Simulation summary

Formula  Space group  Functional  Remark  Result
SmAuAs2  Pnma  r2SCAN  -  occupied As 4p band center relative to the Fermi level -3.11 eV
Sr2PbCl6  P42/mnm  r2SCAN+rVV10  -  ΔE_hull 82 meV per atom; cohesive energy of the solid 4.01 eV atom⁻¹; theoretical density 3.33 g/cm3; SOC-corrected formation energy -2.325 eV atom⁻¹
Mg₂Ag₂Sn  P4/mbm  r2SCAN  -  Ag 4d PDOS at EF (states/eV/Ag atom) 0.029; Sn 5s PDOS at EF (states/eV/Sn atom) 0.072; Sn 5p PDOS at EF (states/eV/Sn atom) 0.39
BaPd3Zn2  P6/mmm  r2SCAN  -  shear modulus 44.5 GPa; elastic modulus 116 GPa; Poisson's coefficient ν 0.30; theoretical density 8.58 g/cm3; inverse volume compressibility 96.7 GPa; universal anisotropy index A^U 0.04
CaPdTeO₆  P3̄1c  r2SCAN shifted to the HSE06 gap  -  refractive index for 589 nm light polarised normal to the c axis 2.31; refractive index for 589 nm light polarised parallel to the c-axis 2.04
AgMgSe₂  P4/mmm  r2SCAN  -  mean Bader charge on silver atoms 0.43 e; mean Bader charge on magnesium atoms 1.68 e; mean Bader charge on selenium atoms -1.06 e
Y2Sc2BiP  I4mm  r2SCAN  -  V/N 24.0 Å³ per atom
La₂Ag₆Al₃  P6̄2m  r2SCAN  -  reflectance at 450 nm 55 %; reflectance at 550 nm 59 %; reflectance at 633 nm 69 %; reflectance at 650 nm 68 %
Na₄HgP₂  R3̄m  r2SCAN+rVV10  -  Hg–P nearest-neighbor distance 2.38 Å; Na–P nearest-neighbor distance 2.87 Å
La4B6O15  C2/c  HSE06  -  theoretical min. direct gap 6.72 eV; theoretical Eg^SOC 6.53 eV
MgAg₃Ga₇  P3m1  r2SCAN  -  unscreened Drude ħω_p 6.68 eV; minimum Drude plasma frequency over polarization directions 5.29 eV; lowest plasmon excitation energy 12.07 eV; plasmonic quality factor −ε1/ε2 at 633 nm 1.3; αs (opaque sample) 16 %; T_vis of a 10 nm film 14 %
CoSeS  P2₁3  r2SCAN  -  Co-site Vzz -1.99 ×10²¹ V/m²; EFG asymmetry (Co) 0.00; magnitude of the Co quadrupole coupling constant 20.2 MHz; highest pure quadrupole resonance frequency of cobalt 4.33 MHz; Se-site Vzz 37.9 ×10²¹ V/m²; EFG asymmetry (Se) 0.00
CaMg₅In₆  Immm  r2SCAN  -  mean Bader charge on calcium atoms 1.26 e; mean Bader charge on magnesium atoms 1.38 e; mean Bader charge on indium atoms -1.36 e
ZrZnIn  Amm2  r2SCAN  metallic, and in good metals electrons carry most of the heat  bulk/shear modulus ratio 1.68; speed of longitudinal sound waves 4.78 km/s; transverse acoustic velocity 2.75 km/s; average elastic wave velocity vm 3.06 km/s; θ_Debye 337 K; minimum lattice thermal conductivity 0.79 W m-1 K-1
Ba₂ZnGa₃  Fmmm  r2SCAN  -  resistivity–mean free path product along the worst axis 87.5 ×10⁻¹⁶ Ω m²
PaNbVO₆  P3̄1c  r2SCAN+U  -  net magnetic moment μ 0.00 μ_B/atom
CuGaI₃Cl  P1  r2SCAN+rVV10  -  mean Bader charge on copper atoms 0.46 e; mean Bader charge on gallium atoms 1.17 e; mean Bader charge on iodine atoms -0.34 e; mean Bader charge on chlorine atoms -0.60 e
Ho₂Al  Pnma  r2SCAN  -  unscreened Drude ħω_p 2.55 eV; minimum Drude plasma frequency over polarization directions 2.23 eV; lowest plasmon excitation energy 13.29 eV; plasmonic quality factor −ε1/ε2 at 633 nm 0.00; αs (opaque sample) 43 %; T_vis of a 10 nm film 26 %
Sr2MnTiO6  Fm-3m  r2SCAN+U  -  elastic stiffness constant C11 350 GPa; elastic stiffness constant C12 109 GPa; elastic stiffness constant C44 129 GPa
LaCeH2Se2  P-6m2  r2SCAN  -  density of states effective mass for electrons 0.98 m_0; conduction-band effective DOS at 300 K 2.4e+19 per cm³; energy difference from the first conduction band to the next with the same spin 0.08 eV; hole DOS effective mass 22 m_0; valence band effective density of states Nv at 300 K 2.7e+21 per cm³; spacing between the uppermost valence band and the next one of like spin 0.00 eV
SrNi4As2  R-3m  r2SCAN  -  width of the photon-energy range with hyperbolic dispersion 0.13 eV; interband ε2 averaged over 800–2500 nm 29
WC-type molybdenum mononitride  -  r2SCAN  -  mean Bader charge on molybdenum atoms 1.40 e; mean Bader charge on nitrogen atoms -1.40 e
Ca₂Sb₂O₂Se₃  C2/m  r2SCAN  elastically unstable  elastic stiffness constant C11 54.8 GPa; elastic stiffness constant C12 24.3 GPa; elastic stiffness constant C13 32.4 GPa; elastic stiffness constant C22 105 GPa; elastic stiffness constant C23 26.9 GPa; elastic stiffness constant C33 88.0 GPa
Y₆NiSe₅  C2/m  r2SCAN  -  V/N 24.1 Å³ per atom